DFT results

With binary-encounter-Bethe (BEB) theory on Hartree-Fock orbitals with an ωB97M-V threshold, we obtain for gaseous YI (name: yttrium monoiodide) (remark: not checked against measurements; Hartree-Fock's electronic state may differ from DFT's) a total electron-impact ionization cross section at 50 eV of 11.9 Å², a total electron-impact ionization cross section at 70 eV of 11.2 Å², a total electron-impact ionization cross section at 100 eV of 10.0 Å², a total electron-impact ionization cross section at 200 eV of 7.14 Å², a total electron-impact ionization cross section at 500 eV of 3.88 Å² and a total electron-impact ionization cross section at 1000 eV of 2.28 Å².
Calculations on the band of the scissor of OH2 bonded to Al (the lower in wavenumber of 2 such; 2 modes per cell) on AlN(0001) with a full mixed monolayer on the first-layer Al atoms (75% OH, 25% H₂O) (1.0 nm² per periodic cell) with r2SCAN+rVV10 (remark: not checked against measurements; the slab has an unscreened polarization field; noisy force constants) yield an infrared intensity (per cell, field normal to the surface) of 32 km/mol.
With HSE06 on r2SCAN geometries, we obtain for a Zn atom (bonded to 4 O; 2.48 Å from the defect) at interstitial H (charge -1; as H on metal; nearest metals In at 1.7 Å, Zn at 2.4 Å, Zn at 2.4 Å, Zn at 2.5 Å and In at 2.8 Å) in a-InGaZnO (In:Ga:Zn = 3:1:2) (remark: such values missed their lab check; a learned potential made the glass; usually not the lowest form at this charge) a quadrupole coupling C_Q of ⁶⁷Zn of 22.2 MHz.
Calculations on a 6-atom Co cluster on Pt(111) (lowest form found, unreacted with the surface) with r2SCAN+rVV10 (remark: this method missed its lab check; includes a change of the slab's own moment; the program warned about an electronic state; the reference is hcp Co, though this method puts fcc lower) yield an energy per atom relative to the bulk metal of 0.47 eV.
With rev-vdW-DF2, we obtain for SiBrI(ads) on Mo₅Si₃(110) with Si termination a shortest bond from adsorbate Si to surface Mo of 2.50 Å, a Br-Si bond length within the adsorbate of 2.28 Å and a Si-I bond length within the adsorbate of 2.51 Å.
Calculations on the etch step SF6(g) → 3 F (each on 1 Hf) + SF3 (near the surface, with no covalent bond to it), where the SF3 is held as a cation (SF6 breaking its S-F bond) on bare monoclinic HfO2(-111) (1.31 nm² cell) with r2SCAN+rVV10 (remark: not checked against measurements) yield an adsorption energy before reaction (negative if bound) of -0.45 eV.
Calculations on vacancy-compensated Bi-doped Pca2₁ Hf₀.₅Zr₀.₅O₂, Bi on 18.8% of cation sites and vacancies on 4.69% of O sites (zero stress, one Hf₁₃Zr₁₃Bi₆O₆₁ special quasirandom structure (SQS)) with r2SCAN+rVV10 yield an effective coordination number of Bi of 5.8, a mean bond length of Bi of 2.317 Å, an effective coordination number of Hf of 6.6, a mean bond length of Hf of 2.135 Å, an effective coordination number of Zr of 6.3 and a mean bond length of Zr of 2.134 Å.
Calculations on an intermediate in the gas-phase ligand metathesis InCl₃ + AlH₃ → InHCl₂ + AlH₂Cl (singlet, both breaking and forming bonds present) with PW6B95-D3(BJ)//ωB97X-D3(BJ) (remark: not checked against measurements) yield an enthalpy at 298 K relative to the separated reactants of -138.0 kJ/mol.
With DFT-r2SCAN, we obtain for an O atom (bonded to 1 Ga and 3 Zn; 2.54 Å from the defect) at an O vacancy (charge +2; the missing O was bonded to 1 In and 3 Zn; nearest metals Zn at 2.4 Å, Zn at 2.4 Å, Zn at 2.4 Å, In at 2.6 Å and Zn at 3.1 Å) in amorphous In-Ga-Zn oxide (In:Ga:Zn = 1:1:4) (remark: not checked against measurements; a learned potential made the glass; includes a lasting rearrangement of the glass; without the cell's charged background, about 0.2 eV higher per unit of positive charge; with the core hole its sign may differ) an initial-state O 1s binding-energy shift (relative to its element's mean in the defect-free film) of 0.12 eV and an initial-state O 1s binding-energy shift (relative to the same atom without the defect) of 0.35 eV.
Calculations on tetrakis(dimethylamido)zirconium adsorbed on a full inhibitor layer of butanethiol (bound by BuSH → C4H9* + S* + ½ H2; 2.7 per nm²), less one molecule per cell, on clean W(110) (in-plane cell area 1.48 nm²) with transition-state theory on optB88-vdW//r2SCAN+rVV10 (remark: not checked against measurements; its electronic state is in doubt; with estimated vibrations) yield a Arrhenius activation energy of molecular desorption (250 °C) of 1.14 eV, a log10 of the rate constant of molecular desorption in s⁻¹ (150 °C) of 5.3, a log10 of the rate constant of molecular desorption in s⁻¹ (250 °C) of 8.0 and a log10 of the rate constant of molecular desorption in s⁻¹ (350 °C) of 9.7.
With r2SCAN+rVV10, we obtain for tetragonal P42/nmc HfO₂ with Al substituting 6.25% of the cation sites and charge-compensating vacancies on 1.56% of the O sites (epitaxially strained to the (111) plane of the polar phase at +3% biaxial strain, in its own lowest-energy orientation, single Hf₃₀Al₂O₆₃ SQS) (remark: not checked against measurements; the tetragonal cell is distorted, and is tetragonal only on average) a shortest edge of the pseudocubic cell of 5.065 Å, a middle edge of the pseudocubic cell of 5.080 Å and a longest edge of the pseudocubic cell of 5.239 Å.
With r2SCAN on HSE06 geometries, we obtain for As on Si's site next to C on Si's site in alpha-quartz SiO2 in P3221 (charge 0, spin 1/2, about C1 symmetry, nucleus: Si with 4 O at 1.61 to 1.62 Å, 3.18 Å from the atom with the most spin) (remark: this charge is never the stable one) a net spin on the atom (in its Voronoi cell) of 0.006 electrons.
With scalar-relativistic PBE0, we obtain for an isolated F⁰–Si⁰ atom pair (CM-frame energies, classical scattering off the repulsive wall of the lowest electronic state found) (remark: not checked against measurements) a momentum-transfer cross section (at 100 eV) of 2.07 Å², a momentum-transfer cross section (at 300 eV) of 1.17 Å², a momentum-transfer cross section (at 1000 eV) of 0.477 Å² and a momentum-transfer cross section (at 3000 eV) of 0.191 Å².
Calculations on the reaction CH3CH(CH3)OH* → CH3C(CH3)OH* + H* on Ru(0001) precovered with 1.9 (EtCp) per nm² (1.59 nm² cell) with rev-vdW-DF2 (remark: this method missed its lab check on clean surfaces' barriers; the clean surface's cell may differ in width) yield an energy of the transition state less that on the clean surface, both relative to the gas of 0.36 eV.
Calculations on a Ga_Si-N_Si pair in diamond cubic Si in Fd3̄m (q = 0, C3v) with DFT-r2SCAN yield a mean distance from N to 3 Si neighbours (for the defect's N, 64-site cell, one k-point) of 1.880 Å and a net spin moment of 0 μB.
With DFT-r2SCAN, we obtain for an In atom (bonded to 5 O; 3.66 Å from the defect) at an O vacancy holding one H (charge +1; as H on metal; the missing O was bonded to 2 In and 1 Zn; nearest metals In at 1.9 Å, In at 2.2 Å, Zn at 3.0 Å, Ga at 3.2 Å and In at 3.7 Å) in a-InGaZnO (In:Ga:Zn = 3:1:1) (remark: such values missed their lab check, which had only other elements; a learned potential made the glass; includes a lasting rearrangement of the glass) a quadrupole coupling C_Q of ¹¹⁵In of -269 MHz and a field-gradient asymmetry η of 0.31.
Calculations on the reaction [C6H6N]* + Hf(OiPr)4 → OiPr* + [C6H6N]Hf(OiPr)3 (Hf(OiPr)4 = tetraisopropoxohafnium) at a full inhibitor layer of aniline (bound by aniline → C6H6N* + ½ H2; 5.4 per nm²) on clean Cu(111) (surface cell area 1.48 nm², p = 10 Pa) with transition-state theory on rev-vdW-DF2//r2SCAN+rVV10 (remark: not checked against measurements; a surface atom is drawn up, over an unknown barrier; an inhibitor lifts off the surface, over an unknown barrier; an unconfirmed saddle; with estimated vibrations) yield a Arrhenius activation energy of the reaction from the adsorbed state (250 °C) of 1.72 eV, a log10 of the rate constant of the reaction from the adsorbed state in s⁻¹ (250 °C) of -4.7, a log10 of the reverse rate constant in s⁻¹ (250 °C) of 8.9 and a log10 of the reaction probability per collision (250 °C) of -22.4.
With DFT-r2SCAN, we obtain for an O atom (bonded to 2 Zr at 1.94 to 2.10 Å with an angle of 112°; 4.4 Å into the monoclinic ZrO2(010) from the electrode's outer plane) in a stack of monoclinic ZrO₂(010) sandwiched between TiN(001) electrodes (remark: one small model of the interface; the stack has a lower, rebuilt form; the stack's own moments are left out) a Bader charge of O (ground state) of -1.27 e.
Calculations on an N atom (bonded to 2 C and Hf; N-C 1.45 Å, N-Hf 2.09 Å) of intact adsorbed HfCp(NMe2)3 on Ir(111)-(2×2) with 0.25 ML of O in fcc sites (surface coverage 0.98 nm⁻²) with r2SCAN on r2SCAN+rVV10 geometries yield a Bader charge of N (ground state) of -1.27 e.
With transition-state theory on optB88-vdW//r2SCAN+rVV10, we obtain for tetrakis(dimethylamido)hafnium adsorbed on a full inhibitor layer of aniline (bound by aniline + OH* → C6H6N* + H2O; 3.9 per nm²), less one molecule per cell, on a-Ta₂O₅ with a surface OH coverage of 4.7 per nm² (in-plane cell area 1.27 nm²) (remark: not checked against measurements; one patch of a glass that a learned potential made; the slab has a lower form; with estimated vibrations) a Arrhenius activation energy of molecular desorption (250 °C) of 0.89 eV, a log10 of the rate constant of molecular desorption in s⁻¹ (150 °C) of 8.5, a log10 of the rate constant of molecular desorption in s⁻¹ (250 °C) of 10.5 and a log10 of the rate constant of molecular desorption in s⁻¹ (350 °C) of 11.9.
With ωB97M-V//ωB97X-D3(BJ), we obtain for bond cleavage in isolated Sb(OH)₂⁻ giving Sb(OH)⁻ + OH (remark: not checked against measurements) a dissociation energy at 0 K of 3.36 eV.
With DFT-HSE06, we obtain for near-interface H interstitial in GeO₂/Ge(001) (amorphous GeO₂ layer, 3.7 Å away from interface 1, bonded to 1 oxygen atom(s) when the charge is +1 and 1 when it is -1) (remark: one site in one model; one charge is only metastable; the H stays a proton, with its electrons on the stack's own atoms; this method missed its lab check) a transition level above valence band of Ge (0/-1) of 0.71 eV, a transition level below conduction band of Ge (0/-1) of -0.05 eV, a transition level above valence band of amorphous GeO2 (0/-1) of 4.16 eV and a transition level below conduction band of amorphous GeO2 (0/-1) of 1.03 eV.
With HSE06 + Boltzmann transport with a constant mean free path, we obtain for LaNiSi₂ in Cmcm (crystal structure from r2SCAN, cell edges c, a, b in order of increasing length) (remark: not checked against measurements) a transverse orbital magnetoresistance Δρ/ρ (averaged over three axes, with field times mean free path at 100 T nm) of 2.1 %, a transverse orbital magnetoresistance Δρ/ρ (averaged over three axes, with field times mean free path at 1000 T nm) of 41 %, a longitudinal orbital magnetoresistance Δρ/ρ (averaged over three axes, with field times mean free path at 100 T nm) of 0.90 % and a longitudinal orbital magnetoresistance Δρ/ρ (averaged over three axes, with field times mean free path at 1000 T nm) of 16 %.
With transition-state theory with Eckart tunneling on PW6B95-D3(BJ)//ωB97X-D3(BJ), we obtain for the gas-phase reaction RuCp2 + Si(NH2)4 → Ru(NH2)Cp + Si(NH2)3(cyclo[CHCHCHCHCH]) (second reactant: a molecular model of an amino group; surface modeled: silicon nitride) (remark: not checked against measurements; another of the model's groups binds in the highest saddle, which may lie too low) a log10 of the rate constant in cm³ molecule⁻¹ s⁻¹ (100 °C, high-pressure limit) of -55.0, a log10 of the rate constant in cm³ molecule⁻¹ s⁻¹ (200 °C, high-pressure limit) of -46.2, a log10 of the rate constant in cm³ molecule⁻¹ s⁻¹ (300 °C, high-pressure limit) of -40.6 and a log10 of the rate constant in cm³ molecule⁻¹ s⁻¹ (400 °C, high-pressure limit) of -36.7.